the gas-phase dissociative ionization e⁻ + SnMe(OMe)3 → Sn(OMe)3⁺ + CH3 + 2 e⁻ was studied in PBE0-D3(BJ)//ωB97X-D3(BJ) (remark: not checked against measurements), where its thermochemical threshold at 0 K equals 10.38 eV.
the gas-phase dissociative ionization e⁻ + WH2F2 → WHF2⁺ + H + 2 e⁻ was studied in r2SCAN-D4//ωB97X-D3(BJ) (remark: not checked against measurements; a ground state's spin is unsure), where its thermochemical threshold at 0 K equals 11.13 eV.
the gas-phase dissociative electron attachment e⁻ + PH2(NHMe) → PH(NHMe)⁻ + H was studied in B2GP-PLYP-D3(BJ)//ωB97X-D3(BJ) (remark: not checked against measurements), where its thermochemical threshold at 0 K equals 2.54 eV.
Within r2SCAN-D4//ωB97X-D3(BJ), the gas-phase dissociative ionization e⁻ + Co(acac)3 → Co(acac)2 + acac⁺ (rearranged) + 2 e⁻ (acac: acetylacetonato) (remark: not checked against measurements) is found to have a thermochemical threshold at 0 K of 11.00 eV.
Within CCSD(T)//ωB97X-D3(BJ), the gas-phase ion-pair formation e⁻ + WO(OH)2 → W(OH)2⁺ + O⁻ + e⁻ (remark: not checked against measurements) is found to have a thermochemical threshold at 0 K of 13.22 eV.
Within CCSD(T)//ωB97X-D3(BJ), the gas-phase dissociative ionization e⁻ + SnMe2(SiH3) → SnMe(SiH3) + CH3⁺ + 2 e⁻ (remark: not checked against measurements) is found to have a thermochemical threshold at 0 K of 11.60 eV.
the gas-phase dissociative electron attachment e⁻ + OsO2Cl → OsO2 + Cl⁻ was studied in B2GP-PLYP-D3(BJ)//ωB97X-D3(BJ) (remark: not checked against measurements), where its thermochemical threshold at 0 K equals 0.69 eV.
Within ωB97M-V//ωB97X-D3(BJ), gas-phase negative ion formation via e⁻ + C2H5F → C2H5⁻ + F (parent molecule: fluoroethane) (remark: not checked against measurements) is found to have a thermochemical threshold at 0 K of 5.07 eV.
the gas-phase dissociative electron attachment e⁻ + BF2(OH) → BF2 + OH⁻ was studied in r2SCAN-D4//ωB97X-D3(BJ) (remark: not checked against measurements), where its thermochemical threshold at 0 K equals 4.57 eV.
the gas-phase dissociative electron attachment e⁻ + SnCl2(OMe) → SnCl(OMe)⁻ + Cl was studied in CCSD(T)//ωB97X-D3(BJ) (remark: not checked against measurements), where its thermochemical threshold at 0 K equals 0.64 eV.
the gas-phase dissociative ionization e⁻ + Nb(OEt)4 → Nb(OEt)3 + OEt⁺ (rearranged) + 2 e⁻ was studied in r2SCAN-D4//ωB97X-D3(BJ) (remark: not checked against measurements), where its thermochemical threshold at 0 K equals 10.38 eV.
the electron-induced heterolytic cleavage OsO2Cl2 → OsOCl2⁺ + O⁻ in the gas phase was studied in r2SCAN-D4//ωB97X-D3(BJ) (remark: not checked against measurements), where its thermochemical threshold at 0 K equals 12.48 eV.
gas-phase negative ion formation via e⁻ + ZnFI → ZnI⁻ + F was studied in B2GP-PLYP-D3(BJ)//ωB97X-D3(BJ) (remark: not checked against measurements), where its thermochemical threshold at 0 K equals 2.78 eV.
Within PBE0-D3(BJ)//ωB97X-D3(BJ), the gas-phase dissociative electron attachment e⁻ + GeMe2(NH2) → GeMe(NH2) + CH3⁻ (remark: not checked against measurements) is found to have a thermochemical threshold at 0 K of 1.62 eV.
Within PBE0-D3(BJ)//ωB97X-D3(BJ), dissociative ionization of gaseous TaF2Cl3 into TaFCl3 + F⁺ + 2 e⁻ by electron impact (remark: not checked against measurements) is found to have a thermochemical threshold at 0 K of 22.88 eV.
the gas-phase ion-pair formation e⁻ + VO(OiPr)3 → V(OiPr)3⁺ + O⁻ + e⁻ was studied in r2SCAN-D4//ωB97X-D3(BJ) (remark: not checked against measurements), where its thermochemical threshold at 0 K equals 11.21 eV.
Within PBE0-D3(BJ)//ωB97X-D3(BJ), the electron-induced ion-pair dissociation of gaseous InF2(NH2) into NH2⁺ and InF2⁻ (remark: not checked against measurements) is found to have a thermochemical threshold at 0 K of 10.78 eV.
Within PBE0-D3(BJ)//ωB97X-D3(BJ), the gas-phase dissociative electron attachment e⁻ + YCp3 → YCp2⁻ + Cp (remark: not checked against measurements) is found to have a thermochemical threshold at 0 K of 3.56 eV.
the gas-phase dissociative electron attachment e⁻ + Ga(acac)2 → Ga(acac)⁻ + acac (acac: acetylacetonato) was studied in r2SCAN-D4//ωB97X-D3(BJ) (remark: not checked against measurements), where its thermochemical threshold at 0 K equals 1.82 eV.
the gas-phase dissociative electron attachment e⁻ + c-C4HF7 → c-C4F7 + H⁻ (parent molecule: heptafluorocyclobutane) was studied in ωB97M-V//ωB97X-D3(BJ) (remark: not checked against measurements), where its thermochemical threshold at 0 K equals 3.43 eV.
the gas-phase dissociative electron attachment e⁻ + Nb(NEt2)3 → Nb(NEt2)2⁻ + NEt2 was studied in ωB97M-V//ωB97X-D3(BJ) (remark: not checked against measurements), where its thermochemical threshold at 0 K equals 2.99 eV.
the gas-phase ion-pair formation e⁻ + La(NH2)3 → La(NH2)2⁺ + NH2⁻ + e⁻ was studied in PBE0-D3(BJ)//ωB97X-D3(BJ) (remark: not checked against measurements), where its thermochemical threshold at 0 K equals 8.21 eV.
Within B2GP-PLYP-D3(BJ)//ωB97X-D3(BJ), gas-phase negative ion formation via e⁻ + SiH2FCl → SiH2Cl⁻ + F (remark: not checked against measurements) is found to have a thermochemical threshold at 0 K of 4.80 eV.
the gas-phase ion-pair formation e⁻ + AsH2(NMe2) → AsH(NMe2)⁺ + H⁻ + e⁻ was studied in B2GP-PLYP-D3(BJ)//ωB97X-D3(BJ) (remark: not checked against measurements), where its thermochemical threshold at 0 K equals 8.93 eV.
the gas-phase dissociative electron attachment e⁻ + AlCl2(NH2) → AlCl2⁻ + NH2 was studied in B2GP-PLYP-D3(BJ)//ωB97X-D3(BJ) (remark: not checked against measurements), where its thermochemical threshold at 0 K equals 2.29 eV.
Within r2SCAN-D4//ωB97X-D3(BJ), dissociative electron ionisation of an isolated WF2Cl4 molecule into WFCl4⁺, atomic fluorine and 2 outgoing electrons (remark: not checked against measurements) is found to have a thermochemical threshold at 0 K of 12.67 eV.
Within ωB97M-V//ωB97X-D3(BJ), the gas-phase dissociative electron attachment e⁻ + Hf(iPr)Cl3 → Hf(iPr)Cl2⁻ + Cl (remark: not checked against measurements) is found to have a thermochemical threshold at 0 K of 4.46 eV.
the gas-phase dissociative electron attachment e⁻ + MoCl2(CO)3 → MoCl(CO)3 + Cl⁻ was studied in r2SCAN-D4//ωB97X-D3(BJ) (remark: not checked against measurements; a ground state's spin is unsure), where its thermochemical threshold at 0 K equals -0.46 eV.
the gas-phase dissociative electron attachment e⁻ + SiCl2(OMe2) → SiCl(OMe2)⁻ (as loosely held pieces) + Cl was studied in CCSD(T)//ωB97X-D3(BJ) (remark: not checked against measurements), where its thermochemical threshold at 0 K equals 3.61 eV.
Within ωB97M-V//ωB97X-D3(BJ), dissociative electron ionisation of an isolated SiCl2I molecule into SiCl2⁺, atomic iodine and 2 outgoing electrons (remark: not checked against measurements) is found to have a thermochemical threshold at 0 K of 10.80 eV.
Within CCSD(T)//ωB97X-D3(BJ), the gas-phase dissociative ionization e⁻ + Cp → C5H4 (SMILES [C]1C=CC=C1) + H⁺ + 2 e⁻ (parent molecule: cyclopentadienyl radical) (remark: not checked against measurements) is found to have a thermochemical threshold at 0 K of 18.42 eV.
the gas-phase ion-pair formation e⁻ + GaMe2(NiPr2) → GaMe(NiPr2)⁺ + CH3⁻ + e⁻ was studied in r2SCAN-D4//ωB97X-D3(BJ) (remark: not checked against measurements), where its thermochemical threshold at 0 K equals 8.61 eV.